Computed values

- tetragonal Ba1 F4 Pd1 (space group I4/mcm, no. 140), element: F: an NMR calculation (GIPAW in r2SCAN-L, calibrated on measured shifts) average ¹⁹F chemical shift -351 ppm
- rhombohedral yttrium oxyfluoride (space group R3̄m, no. 166), element: F: an NMR calculation (GIPAW in PBEsol, calibrated on measured shifts) average ¹⁹F chemical shift -93 ppm